compound, symmetry, system, method, remark, result
Ru, P63/mmc, "free-standing (11-20) nanofilm (thickness 1.35 nm), 10 ML, T = 300 K, I ∥ [0001]", r2SCAN, "not checked against measurements; magnetic here, unlike the bulk, perhaps spuriously; functionals differ widely on its moments", ballistic conductance per width (Fermi level shifted by -0.2 eV) 18.0 G₀/nm; ballistic conductance per width (Fermi level shifted by -0.1 eV) 17.5 G₀/nm; ballistic conductance per width (Fermi level shifted by +0.1 eV) 18.8 G₀/nm; ballistic conductance per width (Fermi level shifted by +0.2 eV) 19.6 G₀/nm
NiAl, Pm-3m, "free-standing (100) nanofilm (thickness 1.86 nm), 13 atomic layers thick, Al-terminated top and bottom, current in the [011] direction at 300 K", r2SCAN, not checked against measurements, ballistic conductance per width 23.7 G₀/nm; ballistic conductance per cross-sectional area 0.986 ×10¹⁵ S/m²; ratio to the bulk's ballistic conductance per area 0.959; ratio to the bulk's conductivity (at the same constant relaxation time) 0.939
CoSi, P213, "free-standing (100) nanofilm (thickness 1.1 nm), 20 at. layers, each face Co/Si-term. and cut 0.87 Å above next Co/Si layer, ordered F(ads) on top face, 5.2 at./nm², T = 300 K, I ∥ lower-conductance in-plane <100>", PBEsol + non-self-consistent spin-orbit coupling on rescaled r2SCAN geometries, not checked against measurements; functionals differ widely on its moments, ballistic conductance per width (Fermi level shifted by -0.2 eV) 3.60 G₀/nm; ballistic conductance per width (Fermi level shifted by -0.1 eV) 3.41 G₀/nm; ballistic conductance per width (Fermi level shifted by +0.1 eV) 3.75 G₀/nm; ballistic conductance per width (Fermi level shifted by +0.2 eV) 2.99 G₀/nm
Ir, Fm-3m, "free-standing (111) nanofilm (thickness 0.67 nm), slab of 3 atomic layers, ordered O adlayer (7.8 atoms/nm²) on the top surface, 300 K, transport along [1-21]", RPBE on rescaled r2SCAN geometries, not checked against measurements; functionals differ widely on its moments, ballistic conductance per width (Fermi level shifted by -0.2 eV) 13.0 G₀/nm; ballistic conductance per width (Fermi level shifted by -0.1 eV) 13.0 G₀/nm; ballistic conductance per width (Fermi level shifted by +0.1 eV) 14.2 G₀/nm; ballistic conductance per width (Fermi level shifted by +0.2 eV) 11.8 G₀/nm
Ta, Im-3m, "free-standing (110) nanofilm (thickness 0.94 nm), 4 ML, T = 300 K, I ∥ [1-1-1]", PBEsol on rescaled r2SCAN geometries, not checked against measurements, ballistic conductance per width (Fermi level shifted by -0.2 eV) 18.7 G₀/nm; ballistic conductance per width (Fermi level shifted by -0.1 eV) 17.5 G₀/nm; ballistic conductance per width (Fermi level shifted by +0.1 eV) 15.8 G₀/nm; ballistic conductance per width (Fermi level shifted by +0.2 eV) 14.9 G₀/nm
Cu, Fm-3m, "free-standing (111) nanofilm (thickness 2.27 nm), 11 ML, T = 300 K, I ∥ [10-1]", PBEsol on rescaled r2SCAN geometries, not checked against measurements, ballistic conductance per width (Fermi level shifted by -0.2 eV) 34.0 G₀/nm; ballistic conductance per width (Fermi level shifted by -0.1 eV) 34.4 G₀/nm; ballistic conductance per width (Fermi level shifted by +0.1 eV) 35.0 G₀/nm; ballistic conductance per width (Fermi level shifted by +0.2 eV) 35.0 G₀/nm
NiSi, Pnma, "free-standing (010) nanofilm (thickness 1.34 nm), 8 ML, T = 300 K, I ∥ [001]", r2SCAN, not checked against measurements, ballistic conductance per width (Fermi level shifted by -0.2 eV) 6.69 G₀/nm; ballistic conductance per width (Fermi level shifted by -0.1 eV) 8.34 G₀/nm; ballistic conductance per width (Fermi level shifted by +0.1 eV) 7.87 G₀/nm; ballistic conductance per width (Fermi level shifted by +0.2 eV) 7.57 G₀/nm
RhAl, Pm-3m, "free-standing 0.42 nm thick (110) film, 2 atomic layers, 300 K, current along [001]", RPBE on rescaled r2SCAN geometries, not checked against measurements, ballistic conductance per width (Fermi level shifted by -0.2 eV) 5.33 G₀/nm; ballistic conductance per width (Fermi level shifted by -0.1 eV) 4.94 G₀/nm; ballistic conductance per width (Fermi level shifted by +0.1 eV) 4.62 G₀/nm; ballistic conductance per width (Fermi level shifted by +0.2 eV) 4.71 G₀/nm
Mo2N, I41/amd, "free-standing (001) nanofilm (thickness 0.79 nm), 12 atomic layers, 300 K, current along the more conductive in-plane <100> axis", PBEsol on rescaled r2SCAN geometries, not checked against measurements, ballistic conductance per width 7.13 G₀/nm; ballistic conductance per cross-sectional area 0.701 ×10¹⁵ S/m²; ratio to the bulk's ballistic conductance per area 0.735; ratio to the bulk's conductivity (at the same constant relaxation time) 0.925
Nb, Im-3m, "free-standing (111) nanofilm (thickness 2.97 nm), 31 ML, T = 300 K, I ∥ [10-1]", PBEsol + non-self-consistent spin-orbit coupling on rescaled r2SCAN geometries, not checked against measurements; a slightly lower magnetic state may exist, ballistic conductance per width 27.9 G₀/nm; ballistic conductance per cross-sectional area 0.734 ×10¹⁵ S/m²; ratio to the bulk's ballistic conductance per area 0.384; ratio to the bulk's conductivity (at the same constant relaxation time) 0.181
WC, P-6m2, "free-standing (0001) nanofilm (thickness 4.97 nm), 35 atomic layers thick, W-terminated top and bottom, current in the [1-100] direction at 300 K", PBEsol + non-self-consistent spin-orbit coupling on rescaled r2SCAN geometries, not checked against measurements, ballistic conductance per width 20.4 G₀/nm; ballistic conductance per cross-sectional area 0.320 ×10¹⁵ S/m²; ratio to the bulk's ballistic conductance per area 1.07; ratio to the bulk's conductivity (at the same constant relaxation time) 1.03
MoP, P-6m2, "free-standing (0001) nanofilm (thickness 0.8 nm), 5 atomic layers, Mo-terminated on both sides, ordered F adlayer of 5.5 atoms/nm² on the top surface, T = 300 K, transport along [1-100]", PBEsol + non-self-consistent spin-orbit coupling on rescaled r2SCAN geometries, not checked against measurements, ballistic conductance per width (Fermi level shifted by -0.2 eV) 8.67 G₀/nm; ballistic conductance per width (Fermi level shifted by -0.1 eV) 7.52 G₀/nm; ballistic conductance per width (Fermi level shifted by +0.1 eV) 6.45 G₀/nm; ballistic conductance per width (Fermi level shifted by +0.2 eV) 5.97 G₀/nm